Calculated properties

hybrid DFT (HSE06) gives Be4HgS5 (space group I-4, no. 82) an onset energy of strong light absorption (abs. coeff. 10/μm) of 4.449 eV, a reflectance (589 nm) of 17.30 %, an optical constant n at 589 nm of 2.424, an extinction coefficient at 589 nm of 0.000, an optical constant n at 193 nm of 3.064 and an extinction coefficient at 193 nm of 0.471. DFT (r2SCAN) gives MgC2 (space group P42/mnm) an onset energy of strong light absorption (abs. coeff. 10/μm) of 4.986 eV, a reflectance (589 nm) of 13.38 %, an optical constant n at 589 nm of 2.153, an extinction coefficient at 589 nm of 0.000, an optical constant n at 193 nm of 2.927 and an extinction coefficient at 193 nm of 1.897.